* C_N substitution in amorphous HfO$_2$ and amorphous SiO$_2$ stacked between TiN(001) electrodes with 1.7 more O atoms per nm², in the electrode's outer plane at interface 1 (with the amorphous HfO2), at a site bonded to 5 Ti, 8.6×10¹³ per cm²: DFT (PBEsol) (remark: one site in one model; only its sign was checked against measurements) electron barrier shift (positive for an increase in effective work function) -0.01 eV
* La on Zr's site in a stack of amorphous ZrO2 between TiN(001) electrodes with 5.2 more O per nm², 2.7 Å from the electrode's outer plane at interface 1, at a site bonded to 1 N + 6 O, 8.6×10¹³ per cm²: r2SCAN meta-GGA (remark: one site in one model; only its sign was checked against measurements) electron barrier shift (positive for an increase in effective work function) 0.07 eV
* H-substituted O site in an a-Ta$_2$O$_5$ stack with TiN(001) electrodes on both sides and 5.2 more O per square nanometre, 2.3 Å from the electrode's outer plane at interface 1, at a site bonded to 1 Ta + 1 Ti, 8.6×10¹³ per cm²: LAK (remark: one site in one model; the defect moves or rebonds away from this site; includes a wider rearrangement of the stack; only its sign was checked against measurements) electron barrier shift (positive for an increase in effective work function) -0.15 eV
* F_i in a supercell of m-HfO$_2$(001) between TiN(111) electrode slabs, 1.3 Å from the electrode's outer plane at interface 1, 6.3×10¹³ per cm²: DFT (PBEsol) (remark: one site in one model; the oxide holds a little charge at the Fermi level; only its sign was checked against measurements) electron barrier shift (positive for an increase in effective work function) -0.06 eV
* Si on Hf's site in a stack of monoclinic HfO$_2$(001) between TaC(001) electrodes, 3.2 Å from the electrode's outer plane at interface 1, in the monoclinic HfO2, at a site bonded to 1 C + 5 O, 7.5×10¹³ per cm²: LAK (remark: one site in one model; the defect moves or rebonds away from this site; includes another atom's leaving its site; includes a wider rearrangement of the stack; another form of the defect shifts it differently; only its sign was checked against measurements) electron barrier shift (positive for an increase in effective work function) 0.74 eV
* Mg substituting for Hf in a Mo(110)/monoclinic HfO$_2$(010)/Mo(110) stack, 2.8 Å from the electrode's outer plane at interface 1, at a site bonded to 1 Mo + 5 O, 9.4×10¹³ per cm²: HSE06 hybrid DFT (remark: one site in one model; includes another atom's leaving its site; another form of the defect shifts it differently; only its sign was checked against measurements) electron barrier shift (positive for an increase in effective work function) 0.04 eV